Calculations on LiVF$_{6}$ (C2/m, monoclinic) with r2SCAN yield a volume of 12.7 Å³/atom. Calculations on BHF2 (P3121) with optB86b-vdW yield a lattice energy of 32.3 kJ/mol. Calculations on manganese metagermanate (Pnma, orthorhombic) with r2SCAN+U yield a net moment of 0.00 μB/atom. Calculations on CsMn$_{2}$AsS (P4/mmm, tetragonal) with r2SCAN+rVV10 yield a largest atomic moment of 3.93 μB, a magnetisation of 0.00 T and a lead of parallel spins over the best other order of -463 meV per magnetic atom. Calculations on LaZrN$_{2}$Cl (P3m1, trigonal) with r2SCANh yield an energy of formation of -2.00 eV/atom. Calculations on Cs3Sb (Pm-3m) with PBE yield a volume of 110.3 Å³/atom. Calculations on lead manganite (Pnma, orthorhombic) with r2SCAN+U yield a largest atomic moment of 3.10 μB, a magnetisation of 0.61 T, a size of the spin polarisation at Fermi level of 83 % and a lead of parallel spins over the best other order of 74 meV per magnetic atom. With r2SCAN, we obtain for Rb$_{4}$Au$_{9}$ (R-3m, rhombohedral) a net moment of 0.00 μB/atom.